DFT results

## V2CrC2 (space group Cmc21)
r2SCAN meta-GGA results
n at 589 nm: 3.408
n at 193 nm: 2.219
Im(ñ) at 193 nm: 2.912

## Cu3 Mg1 (space group Pmmn)
TM results
remark: doubtful
n at 589 nm: 0.916